DFT results

We ran DFT-PBE on ilmenite magnesium metastannate (pressure: 3 GPa) and found that its calculated lowest direct band-gap energy E_dir is 2.882 eV.
When ordered In0.75Al0.25N (#8) (biaxially strained by -1.5% in the (001) plane) is calculated with DFT-PBEsol, the calculated energy gap is 0.39 eV.